Computed values

| Crystal | Space group | Method | Bulk elastic modulus [GPa] |
|---|---|---|---|
| Ca₆As₃Br₂Cl | #157 | PET-OMat-S (machine-learned potential) | 32 |
| ordered NiGe₀.₅Si₀.₅ | #25 | PBEsol | 170 |
| W₂MoSi₆ | #21 | PBE | 216 |
| Cu₃AgI₄ | #215 | WC | 47 |